First-principles data

Task: estimate the rev-vdW-DF2 result for an ordered monolayer of the phosphonic acid C11H26NO3P (R-PO(OH)2 → RPO3H* + ½ H2, R = 11-aminoundecyl) on pristine Al(111) (4.84 × 10¹⁴ molecules/cm², 1 per cell).
Answer: number of gauche bonds in the tails 0 per cell, mean number of bonds to the surface 2 per molecule and mean bond length from the molecule's O to the surface's Al 1.96 Å